compound & symmetry & method & V$_{zz}$ at the Zn nucleus [×10²¹ V/m²] & Zn quadrupolar asymmetry parameter η$_{Q}$ & magnitude of the Zn quadrupole coupling constant [MHz] & highest ν$_{NQR}$(Zn) [MHz] & V$_{zz}$ at the Ge nucleus [×10²¹ V/m²] & Ge quadrupolar asymmetry parameter η$_{Q}$ \\
\hline
Na$_{2}$ZnGeSe$_{4}$ & I$\bar{4}$ & r2SCAN+rVV10 & 3.64 & 0.00 & 10.7 & 3.22 & 2.75 & 0.00 \\